Task: estimate the HSE result for CsKWF6 in P-31c.
Answer: calculated E_g^dir 2.10 eV

Q: What does GW (G₀W₀@r²SCAN) give for CdGaAsS in R3m?
A: The calculated E_g^dir is 1.54 eV, the Z_VBM is 0.77, the quasiparticle weight at the conduction band minimum is 0.79, the calculated E_g^SOC is 1.45 eV and the calculated minimum vertical band gap in the presence of SOC is 1.45 eV.

Q: What does HSE give for YSbI6 in C2?
A: The calculated E_g^dir is 3.12 eV, the calculated E_g^SOC is 2.75 eV and the calculated minimum vertical band gap in the presence of SOC is 2.80 eV.

Task: estimate the HSE result for K2HgPaI6 in R3.
Answer: calculated E_g^dir 3.18 eV

Q: What does HSE give for Rb5Zr4F21 in P21?
A: The calculated E_g^dir is 8.23 eV and the calculated E_g^SOC is 8.23 eV.

Task: estimate the HSE result for Co2FePaO6 in R3.
Answer: calculated E_g^dir 3.04 eV and calculated E_g^SOC 2.94 eV

Q: What does HSE give for Cu2MnO5 in P-1?
A: The calculated E_g^dir is 1.35 eV.

Q: What does HSE give for Hg3HfS2Cl6 in P21/c?
A: The calculated E_g^dir is 4.07 eV, the calculated E_g^SOC is 4.03 eV and the calculated minimum vertical band gap in the presence of SOC is 4.05 eV.

Task: estimate the r²SCAN+rVV10 result for C2H4N4O3S in P21/c.
Answer: calculated E_g^dir 3.41 eV

Q: What does HSE give for dirubidium peroxide (Rb2O2) in Cmce?
A: The calculated E_g^dir is 3.65 eV and the calculated E_g^SOC is 3.65 eV.

Q: What does HSE give for MgMn4O8 in Imm2?
A: The calculated E_g^dir is 2.42 eV.

Q: What does HSE give for FrNiBr3 in P63/mmc?
A: The calculated E_g^dir is 3.70 eV and the calculated E_g^SOC is 3.56 eV.